Computed values

Q: What does PBE+D3(BJ) give for Hf2ZrS6 (C2/m) (remark: without LO-TO splitting)?
A: The ω_max(Γ) is 329 cm⁻¹.

Task: estimate the DFT-PBE result for a (112̄0)-oriented CdPbTe₂ surface (#166) (t_film = 8.8 Å) (remark: doubtful: it includes the strain energy of another functional's geometry).
Answer: surface formation energy 0.12 J/m2

Task: estimate the DFT-PBEsol result for selenium at the antimony position in HgKSb (#194) (25% Se substitution).
Answer: computed HOMO-LUMO gap 0.000 eV

Q: What does DFT-PBE give for a (101̄0)-oriented Ti₃GaBe₂ surface (#164) (t_film = 14.6 Å)?
A: The electron work function is 3.53 eV.

Task: estimate the PBE+D3(BJ) result for ReWS₄ (#8).
Answer: heat of formation -0.69 eV per atom

Q: What does PET-OMat-S (machine-learned potential) give for a (110)-oriented Cu₂AgCo surface (#123) (t_film = 5.7 Å)?
A: The surface formation energy is 1.36 J/m2.

Q: What does PBE0@PBE give for a two-dimensional crystal of Sb₂S₃?
A: The electron affinity χ is 3.76 eV.

Task: estimate the HSE06@PBE result for a (110)-oriented rutile SnO₂ surface (t_film = 16.8 Å).
Answer: computed electronic band gap 2.22 eV
Experimentally, bulk SnO2 (tetragonal, P42/mnm) has a band gap of 3.54 eV (300 K).

Q: What does RPBE give for a (101)-oriented Zr₂Si surface (#140) (t_film = 4.1 Å) (remark: doubtful: it includes the strain energy of another functional's geometry)?
A: The surface formation energy is 1.90 J/m2.

Task: estimate the r2SCAN+rVV10 result for a two-dimensional crystal of ordered SnS₁.₇₅Se₀.₂₅ (#8) (2-layer-thick film).
Answer: computed electronic band gap 1.36 eV

Q: What does DFT-PBEsol give for Ga substituting for Zn (site 1 of 3) in 6H-ZnS (P63mc) (5.56% Ga)?
A: The lattice parameter a is 3.800 Å, the lattice constant c is 18.70 Å, the mean distance between the dopant and its 4 nearest neighbours is 2.441 Å and the ΔV_atom/V_atom is 1.340 %.

Q: What does DFT-PBE give for NaAgO (F-43m)?
A: The lattice parameter a is 5.705 Å, the mass per unit volume is 5.252 g cm⁻³, the avg. NN distance rNN is 2.471 Å and the smallest interatomic separation is 2.471 Å.

Q: What does DFT-PBEsol give for a neutral oxygen vacancy (site 1 of 8) in Ti₂ZrHfO₈ (#8) (periodic cell with 36 atoms)?
A: The average outward displacement of the defect's nearest neighbors is 0.141 Å and the largest displacement of a host atom is 0.173 Å.

Task: estimate the DFT-PBEsol result for Si substituting for C (next to 6 W) in TiW3C2N2 (P3m1) (1 in 8).
Answer: N(E) within ~0.4 eV of EF 0.347 states/eV per atom

Task: estimate the DFT-PBEsol result for a (010)-oriented NiFeB₂ surface (#26) (t_film = 3.9 Å).
Answer: avg. NN distance rNN 1.860 Å, extent of the slab's atomic coordinates along the surface normal 2.736 Å and smallest interatomic separation 1.707 Å

Q: What does LAK give for boron at the carbon position in rock salt GeC (#225) (substitution level 1/16) (remark: doubtful: it includes the strain energy of another functional's geometry)?
A: The ΔE_sub is -0.06 eV.

Task: estimate the DFT-PBEsol result for a (112̄0)-oriented PbSiGe₂ surface (#160) (t_film = 4.2 Å).
Answer: ionization energy 4.71 eV

Task: estimate the DFT-PBEsol result for a (001)-oriented FeSi-type OsSi surface (t_film = 4.8 Å) (remark: doubtful: it includes the strain energy of another functional's geometry).
Answer: surface formation energy 2.75 J/m2

Q: What does DFT-PBEsol give for Al2B2PN3 (Fmm2)?
A: The cell volume per atom is 9.8 Å³/atom.

Task: estimate the DFT (LDA) result for Ta2WMoSi8 (Cmm2).
Answer: N(E) within ~0.4 eV of EF 0.251 states/eV per atom

Task: estimate the DFT-PBEsol result for the (001) surface of GeSiO4 (P21/c) (9.4 Å film).
Answer: computed electronic band gap 2.49 eV

Q: What does MS2 give for LuYSi₂O₇ (#5)?
A: The electron effective mass is 0.49 m₀.

Task: estimate the WC result for a (112̄0)-oriented CuPt-ordered Al₀.₅Ga₀.₅As surface (t_film = 10.2 Å).
Answer: ionization energy 5.09 eV

Q: What does WC give for a (001)-oriented rock salt CaTe surface (t_film = 12.6 Å)?
A: The ionization energy is 4.58 eV.

Q: What does PBE+D3(BJ) give for ordered InSe₀.₇₅S₀.₂₅ (#8)?
A: The cell volume per atom is 28.5 Å³/atom.

Q: What does DFT-PBEsol give for a (010)-oriented Al₆NiCoRu₄ surface (#65) (t_film = 6.2 Å)?
A: The net spin moment is 0.00 Bohr magnetons per atom.

Task: estimate the PW91 result for a two-dimensional crystal of TiHf₃SSe₇ (#8) (2-layer-thick film).
Answer: computed electronic band gap 0.27 eV

Q: What does LAK give for half-Heusler SnAuSc (#216) (remark: doubtful: it includes the strain energy of another functional's geometry)?
A: The heat of formation is -0.69 eV per atom.

Q: What does DFT-r2SCAN give for WVSi₄ (#65)?
A: The cell volume per atom is 13.0 Å³/atom.

Q: What does SevenNet-0 (machine-learned potential) give for cadmium at the aluminum position (next to 2 As and 2 P) in GaInAl₂P₃As (#8) (substitution level 1/12)?
A: The ΔE_sub is 1.43 eV.

Q: What does MACE-MPA-0 (machine-learned potential) give for MnCoFe4O8 (F-43m)?
A: The Hill shear modulus is 59.46 GPa, the E_Hill is 157.8 GPa, the maximum zone-centre vibrational frequency of the computational cell is 557.2 cm⁻¹, the mixing energy relative to CoFe₂O₄ and MnFe₂O₄ in the Fd3̄m structure is 12.00 meV per atom, the Poisson's ratio from the Hill-averaged bulk and shear moduli is 0.327 and the speed of sound (longitudinal, polycrystalline) is 6.974 km s⁻¹.

Task: estimate the PBE+D3 result for a neutral beryllium vacancy in BeSiP₂ (#160) (periodic cell with 52 atoms) (remark: doubtful: the moment doesn't fit the electron count, so bands are partly filled on this k-mesh).
Answer: computed HOMO-LUMO gap 0.000 eV